Simulation summary

| Compound | Space group | Functional | Result |
|---|---|---|---|
| YRuSi2 | P21/m | DFT-r2SCAN | Y 4d PDOS at E_F (states/eV/Y atom) 0.56; Ru 4d PDOS at E_F (states/eV/Ru atom) 0.39; Si 3p PDOS at E_F (states/eV/Si atom) 0.19 |
| CoMnLaGe₂ | I-4m2, No. 119 | DFT-r2SCAN | La 5d PDOS at E_F (states/eV/La atom) 0.31; La 4f PDOS at E_F (states/eV/La atom) 0.021; Mn 3d PDOS at E_F (states/eV/Mn atom) 0.14; Co 3d PDOS at E_F (states/eV/Co atom) 0.18; Ge 4s PDOS at E_F (states/eV/Ge atom) 0.003; Ge 4p PDOS at E_F (states/eV/Ge atom) 0.061 |
| Ga₄Pd₅Ba₂ | Fmmm, No. 69 | DFT-r2SCAN | Ba 5d PDOS at E_F (states/eV/Ba atom) 0.43; Pd 4d PDOS at E_F (states/eV/Pd atom) 0.32; Ga 4s PDOS at E_F (states/eV/Ga atom) 0.068; Ga 4p PDOS at E_F (states/eV/Ga atom) 0.60 |
| VPu₂Tl₃S₆ | C2/m, No. 12 | DFT-r2SCAN | Tl 6s PDOS at E_F (states/eV/Tl atom) 0.003; Tl 6p PDOS at E_F (states/eV/Tl atom) 0.013; Pu 6d PDOS at E_F (states/eV/Pu atom) 0.022; Pu 5f PDOS at E_F (states/eV/Pu atom) 0.22; V 3d PDOS at E_F (states/eV/V atom) 0.66; S 3p PDOS at E_F (states/eV/S atom) 0.041 |
| Fe₅WTi₆ | Immm, No. 71 | DFT-r2SCAN | Ti 3d PDOS at E_F (states/eV/Ti atom) 0.46; W 5d PDOS at E_F (states/eV/W atom) 0.68; Fe 3d PDOS at E_F (states/eV/Fe atom) 0.77 |
| GaCu₅La₁₂ | Immm, No. 71 | DFT-r2SCAN | La 5d PDOS at E_F (states/eV/La atom) 1.42; La 4f PDOS at E_F (states/eV/La atom) 0.15; Cu 3d PDOS at E_F (states/eV/Cu atom) 0.13; Ga 4s PDOS at E_F (states/eV/Ga atom) 0.055; Ga 4p PDOS at E_F (states/eV/Ga atom) 0.45 |
| Pt₃Ni₂ | P-1, No. 2 | DFT-r2SCAN | Ni 3d PDOS at E_F (states/eV/Ni atom) 0.95; Pt 5d PDOS at E_F (states/eV/Pt atom) 0.63 |
| Ga₁₀PdLa₃ | Pmmm, No. 47 | DFT-r2SCAN | La 5d PDOS at E_F (states/eV/La atom) 0.55; La 4f PDOS at E_F (states/eV/La atom) 0.082; Pd 4d PDOS at E_F (states/eV/Pd atom) 0.12; Ga 4s PDOS at E_F (states/eV/Ga atom) 0.041; Ga 4p PDOS at E_F (states/eV/Ga atom) 0.19 |